DFT results

Formula  Symmetry  Case  Method  Remark  ¹³C Fermi contact term a [MHz]  ¹³C anisotropic hyperfine parameter b (A∥ = a + 2b) [MHz]  Voronoi spin population of the atom [electrons]  net s-electron spin within the atom's projector augmented-wave sphere [electrons]  Spin-up minus spin-down p occupation in the atom's PAW sphere [electrons]
4H-SiC  P63mc  O on C's site next to O on C's site, 4H polytype, charge +1, spin 1/2, on the hexagonal site of C and the hexagonal site of C, about C1 symmetry, nucleus: C with 4 Si at 1.85 to 1.90 Å, 4.93 Å from the atom with the most spin  HSE06  this charge is never the stable one  19.9  1.03  0.013  0.003  0.005